Computed values

ReRb2O4 in C2/m
functional: r2SCAN
mean Bader charge on rubidium atoms: 0.88 e
mean Bader charge on rhenium atoms: 2.57 e
mean Bader charge on oxygen atoms: -1.08 e

GaCr2Mo in Ama2
functional: r2SCAN
mean Bader charge on molybdenum atoms: -0.17 e
mean Bader charge on chromium atoms: 0.35 e
mean Bader charge on gallium atoms: -0.53 e

NiYbGe2 in Immm
functional: r2SCAN
mean Bader charge on ytterbium atoms: 1.43 e
mean Bader charge on nickel atoms: -0.51 e
mean Bader charge on germanium atoms: -0.46 e

Au6YCa5 in Immm
functional: r2SCAN
mean Bader charge on calcium atoms: 1.39 e
mean Bader charge on yttrium atoms: 1.73 e
mean Bader charge on gold atoms: -1.44 e

TlGaMo2O8 in P-3m1
functional: r2SCAN
mean Bader charge on thallium atoms: 0.88 e
mean Bader charge on gallium atoms: 2.13 e
mean Bader charge on molybdenum atoms: 2.74 e
mean Bader charge on oxygen atoms: -1.06 e

MnNb2Ta5 in Pbam
functional: r2SCAN
mean Bader charge on tantalum atoms: -0.02 e
mean Bader charge on niobium atoms: 0.23 e
mean Bader charge on manganese atoms: -0.35 e

K3Ac2BiO6 in C2/m
functional: r2SCAN
mean Bader charge on potassium atoms: 0.81 e
mean Bader charge on bismuth atoms: 1.74 e
mean Bader charge on actinium atoms: 2.17 e
mean Bader charge on oxygen atoms: -1.42 e

TiGaTl2Cl6 in P-1
functional: r²SCAN+U+rVV10
mean Bader charge on thallium atoms: 0.78 e
mean Bader charge on gallium atoms: 0.78 e
mean Bader charge on titanium atoms: 1.91 e
mean Bader charge on chlorine atoms: -0.71 e